Simulation summary

Calculations on the H-H pair (H(i)–H(i)) in alpha-quartz silica (lowest-energy configuration for each charge state) with HSE06 (remark: not checked against measurements) yield an Ω_rel at q = 0 of 15.3 Å³, a slope of the defect formation energy versus biaxial strain in the (001) plane (tensile positive) for charge state 0 of -57 meV/%, a minimum ∂E_form/∂ε over orientations, uniaxial tension along [100] with lateral relaxation, charge state 0 of -40 meV/% and a rate of change of the formation energy with uniaxial-stress tensile strain along [100], q = 0, highest value over orientations of -21 meV/%.
Calculations on a substitutional Be atom (Be(Si)) in silicon (-2 charge state, 1 × 10²⁰ defects per cm³, excluding phonon scattering by free carriers) with HSE06 (partly with r²SCAN force constants) + T-matrix and Boltzmann transport (remark: the same calculation in r2SCAN missed its lab check on dopants that give free carriers) yield a κL at 200 K of 232 W/(m K), a κL at 400 K of 103 W/(m K) and a κL at 600 K of 65.9 W/(m K).
Calculations on a surface Si atom (bonded to Si and 4 Ti, and to Si of the adsorbate; level with the adsorbate-free surface's top heavy atom; one of 2 alike) beside reacted SiH2Cl2 (split into SiH2 (on Si and Ti) and 2 × Cl (on Ti)) on bare C54-phase TiSi2(001) (at a coverage of 0.64/nm²) with r²SCAN+rVV10 (remark: the thin slab distorts; the surface is metastable, as it has a lower form; other products may be lower) yield a Si–Si bond length of 2.58 Å, a minimum Si–Ti bond length of 2.60 Å, a largest bonded Si–Ti distance of 2.83 Å and a Si–Si bond distance to the adsorbed species of 2.31 Å.
With DD-RSH-CAM, we obtain for an Ag substitutional on Hf (Ag(Hf)) in baddeleyite-type hafnium oxide a zero-phonon transition energy for hole capture by the q = -3 defect of 3.45 eV, a reorganization energy for hole capture by the q = -3 defect of 1.23 eV, an avg. phonon energy (h⁺ capture at q = -3) of 61 meV, a lower bound on the electron–phonon coupling strength (Huang–Rhys S) for hole capture at defect charge -3 of 20.0, a classical barrier for nonradiative hole capture in charge state -3 of 1.01 eV and a luminescence peak if a centre of charge -3 captures a hole radiatively of 2.22 eV.
With RPBE ΔSCF on r²SCAN+rVV10 geometries, we obtain for an F atom (bonded to Ir of the surface; one of 3 alike) of reacted ClF3 (split into Cl (on Ir) and 3 × F (on Ir)) on bare Ir(111) (coverage 0.98 per nm²) (remark: not checked against measurements; other products may be lower) a shift in fluorine 1s binding energy, referred to the vacuum level by adding the adsorbate-free surface's work function, from the average for nonequivalent Cl-bonded F atoms in ClF3 vapor of -5.73 eV.
With r2SCAN, we obtain for H_i defect in amorphous Ga-Zn oxide, cation ratio Ga:Zn = 1:2 (charge -1, hydroxyl O bonded to Ga at 1.94 Å and Zn at 2.10 and 2.12 Å, next O at 2.02 Å from H) (remark: a learned potential made the glass; this method's wavenumbers just missed their lab check) an O-H stretching vibration wavenumber without anharmonic correction of 3451 cm-1, an O–H distance of 0.981 Å and a q_Bader(H) of 0.61 e.
Calculations on Ca migration by the interstitial mechanism in monoclinic ZrO2 in P21/c (path: the lowest for long-range travel within one plane, charge +2) with PBEsol (remark: not checked against measurements) yield a migration energy of 2.02 eV.
Calculations on the reaction [C2H3O2]* + Hf(OtBu)4 → OtBu* + [C2H3O2]Hf(OtBu)3* (Hf(OtBu)4 = tetrakis(tert-butoxo)hafnium) at a full inhibitor layer of acetic acid (bound by AcOH → C2H3O2* + ½ H2; 7.4 per nm²), less one molecule per cell, on clean W(110) (in-plane cell area 1.48 nm², pressure of the gas 10 Pa) with transition-state theory on rev-vdW-DF2//r²SCAN+rVV10 (remark: not checked against measurements; from a constrained structure, not a true saddle; with estimated vibrations) yield a log10 of the rate constant from the adsorbed state in s⁻¹ at 250 °C of -55.1.
Calculations on a Si dangling bond (backed by one Ge, one O and one Si) near the interface of HfO2/SiO2 on Si0.5Ge0.5(001) strained to Si (d = 0.4 Å from interface 4 into Si0.5Ge0.5, lower Si0.5Ge0.5(001)/SiO2 interface) with HSE06 (remark: one site in one model; shallow levels aren't counted) yield a charge state with minimum formation energy at the Si0.5Ge0.5 VBM of 0.00 e and a q (EF at Si0.5Ge0.5 CBM) of -1 e.
Calculations on AlB2-type magnesium diboride with TASK (remark: not checked against measurements) yield a total Fermi surface area, summed over both spins of 31.9 Å⁻², an average Fermi velocity of 10.1 ×10⁵ m/s and a g(EF), electronic density of states per atom at the Fermi level of 0.201 states/(eV atom).
With r²SCAN+rVV10, we obtain for a shorted capacitor of polar (Pca21) Hf0.5Zr0.5O2 (111) between Ru(0001) electrodes (6 cation planes thick, ordered alloy, hcp Ru strained to fit the film, abrupt single-domain model, polarization counted from cubic fluorite, with 1/2 N added for each outermost cation at its top interface, polarized away from the top interface, at the interface that the polarization points toward) (remark: not checked against measurements) a distance between the film's outermost cation plane and the first electrode plane of 2.82 Å, a buckling of the first electrode layer of 0.15 Å, a Q_Bader/A of the electrode's nearer half of -0.65 e/nm², a mean O Bader charge (outermost O sites of the film) of -1.27 e and a maximum height of the film's O atoms above its outermost cation plane of 0.80 Å.
With r²SCAN + T-matrix and Boltzmann transport, we obtain for an Au substitutional on Al (Au(Al)) in α-alumina in R-3c (1E20 defects/cm3 of charge -2, Au relaxes away from the ideal site, phonon scattering by carriers not included) (remark: this method missed its lab check on dopants that give free carriers; the defect's scattering is probably a little low) an average inverse phonon lifetime due to defects at 2 THz of 48 ns⁻¹, an average inverse phonon lifetime due to defects at 3 THz of 110 ns⁻¹, an average inverse phonon lifetime due to defects at 4 THz of 49 ns⁻¹, an average inverse phonon lifetime due to defects at 6 THz of 130 ns⁻¹, an average inverse phonon lifetime due to defects at 8 THz of 200 ns⁻¹ and an average inverse phonon lifetime due to defects at 12 THz of 230 ns⁻¹.
Calculations on the reaction Al(N(CH3)2)(Cp)* → Al(N(CH3)2)* + (Cp)* on Al-terminated Al3Ti(110) with harmonic transition-state theory on RPBE//rev-vdW-DF2 (remark: the saddle has no imaginary mode on a rigid slab) yield a log₁₀ of the forward rate constant kf (s⁻¹) at 200 °C of 4.0, a log₁₀ of the forward rate constant kf (s⁻¹) at 300 °C of 5.6, a log₁₀ of the forward rate constant kf (s⁻¹) at 400 °C of 6.8 and a log10(k_rev/s⁻¹) at 300 °C, per site at unit coverages of 10.9.
With r²SCAN+rVV10, we obtain for a β-phase Si3N4(0001) surface carrying 6.0 fluorine atoms and 6.0 NH groups per nm² on which 4.0 nitrogen atoms per nm² have then been exchanged for 3 F apiece (simulation cell with a 1.50 nm² cross-section parallel to the surface) (remark: a rebuilt layer, which a real surface needn't reach) an average Bader charge on added F atoms coordinated to 1 Si of -0.87 e and a mean bonded F-Si interatomic distance, added F attached to 1 Si of 1.578 Å.
Calculations on an ordered monolayer of the carboxylic acid C7H6O2 (R-COOH → RCOO* + H*, R = phenyl, H* on a surface anion) on unfunctionalized Cu2O(111) (4.84 molecules/nm², 3 per cell) with BEEF-vdW on rev-vdW-DF2 geometries (remark: not checked against measurements; a non-stoichiometric surface may be more stable; not every molecule is bonded to the surface; protons moved, so the layer isn't quite the equation's product; includes a rearrangement of the surface) yield a reaction energy per molecule relative to the uncoated surface and gas-phase molecules (negative = favorable) of -1.24 eV.
Calculations on AgMo6Te6 in C2/m (r2SCAN-relaxed structure, b < c < a) with HSE06 + Boltzmann transport with a constant mean free path (remark: not checked against measurements; without dispersion, so weakly bound layers or chains may lie too far apart) yield a transverse Lorentz-force magnetoresistance Δρ/ρ (mean over three axes, B × MFP = 100 T nm) of 0.54 %, a transverse Lorentz-force magnetoresistance Δρ/ρ (mean over three axes, B × MFP = 1000 T nm) of 25 %, a relative resistivity change from orbital motion in a longitudinal magnetic field, averaged over three axes at Bℓ = 100 T nm of 0.30 % and a relative resistivity change from orbital motion in a longitudinal magnetic field, averaged over three axes at Bℓ = 1000 T nm of 12 %.
Calculations on the reaction MoCl5 → MoCl4* + Cl* at a full inhibitor layer of acetic acid (bound by AcOH + OH* → C2H3O2* + H2O; 4.1 per nm²) on a-TiO2 (4.1 OH/nm²) (cell footprint 1.46 nm²) with r²SCAN+rVV10 (remark: not checked against measurements; one patch of a glass that a learned potential made) yield a saddle-point energy relative to the isolated reactants of -0.49 eV, an activation barrier relative to the adsorbed state of 0.60 eV, a change in transition-state energy on inhibition, inhibited minus uninhibited, most favourable site on each surface of 0.92 eV and a reaction energy to the adsorbed products, relative to the separated reactants of -0.69 eV.
Calculations on an O atom (neighbours In at 2.16 Å (which has 6 O), In at 2.19 Å (6 O), In at 2.20 Å (4 O), In at 2.24 Å (6 O); 3.47 Å from the defect) at interstitial H (charge -1; as H on metal; nearest metals Zn at 1.8 Å, In at 1.8 Å, In at 2.6 Å, In at 3.2 Å and Ga at 3.3 Å) in InGaZnO4 in the amorphous state with HSE06 ΔSCF on r²SCAN geometries (remark: not checked against measurements; a learned potential made the glass; usually not the lowest form at this charge; includes a lasting rearrangement of the glass; without the cell's charged background, about 0.2 eV higher per unit of positive charge) yield an O 1s XPS binding energy shift vs. the mean over O atoms in the defect-free film of -0.55 eV.
With ωB97M-V//ωB97X-D3(BJ), we obtain for the gas-phase dissociative electron attachment e⁻ + SbCl2(SMe) → SbCl(SMe)⁻ + Cl (remark: not checked against measurements) a thermochemical onset at 0 K of 1.51 eV.
Calculations on a C substitutional on Ga (C(Ga)) in gallium nitride with DD-RSH-CAM (remark: this method missed its lab check) yield a highest thermodynamically stable charge state of 1 e and a lowest value of q among the stable charge states of 0.00 e.
Calculations on a slab model of the orthorhombic Pca21 Hf0.5Zr0.5O2 (001) surface (free-standing, 7 cation layers) (bulk Ps along c, interleaved Hf and Zr atomic layers, nothing adsorbed, faces named from the direction of Ps as cut) with LDA on r²SCAN+rVV10 geometries (remark: not checked against measurements; the film left that phase as it relaxed, and what it became depends on the search) yield a surface excess energy per unit area relative to the parent crystal, averaged over both sides of 1.953 J m-2, a ΔE vs. bulk monoclinic (P21/c) of 504.5 meV per cation and an electron potential energy in vacuum outside the positive polar surface minus that outside the negative one of 0.09 eV.
Calculations on the step SiCH3(ad) + H(ad) → CH4(ad) + Si(ad) on the Si termination of PtSi(011) in the b < a < c cell setting with rev-vdW-DF2 yield a C–Si distance in the transition state, breaking bond of 2.38 Å, a length of the forming C-H bond in the transition state of 1.48 Å, an imaginary frequency of the transition state (magnitude, rigid slab) of 1288 cm-1, a net atomic Bader charges summed over the adsorbate in the transition state of 0.23 e and a ZPE difference between transition state and initial state of -0.08 eV.
Calculations on one H2 molecule in a-SiBCN (8 at.% H, Si28B24N54C8H10 supercell) (site of lowest insertion energy in one supercell, nearest atom of the unperturbed glass 3.01 Å from its center, tightest contact H–N 2.64 Å) with PBE0-D3(BJ) on r²SCAN+rVV10 geometries (remark: not checked against measurements; the glass is a bond-switching model; for the intact gas, which may also react with the glass) yield an insertion energy (from the gas phase, negative when bound) of -0.21 eV.
Calculations on aqueous-phase rupture of the Si–O linkage by H2O, facilitated by H3PO4, in zirconium silicate modeled as the cluster Si(OH)3-OZr(OH)3 (3 additional explicit water molecules, 1 M etchant, associative mechanism) with ωB97M-V/C-PCM//B3LYP-D4 (remark: this method missed its lab check; in ωB97M-V/SMD it lies below a neighboring minimum, so is no barrier from that side; includes the metal's uptake of water; the metal may hold too few waters; forms with a further bridge, which can be much lower, were left out) yield a G_rel of the 2nd TS (H transfer, 25 °C, reference: reactants at infinite separation) of -5.5 kJ mol⁻¹.